With ωB97X-D3(BJ), we obtain for the post-reactive complex for VCl₄ + AlH(CH₃)₂ → VHCl₃ + Al(CH₃)₂Cl (ligand exchange, gas phase) (calculated as a doublet) a V–Cl distance (bond broken in the reaction) of 2.37 Å, a Mayer bond index of the V-Cl bond that the reaction cleaves of 0.67, an Al–H distance (bond broken in the reaction) of 4.16 Å, a Mayer bond index of the Al-H bond that the reaction cleaves of 0.00, a r_V–H (bond formed during the reaction) of 1.58 Å and a Mayer bond order for the vanadium–hydrogen bond established in the course of the reaction of 0.93.